First-principles data

tetragonal Y2TiPd9 in #123, neutral Y monovacancy (VY), 24-atom cell, from the pure elements by HSE06 (remark: doubtful: it includes the strain energy of another functional's geometry) -> formation energy 5.72 eV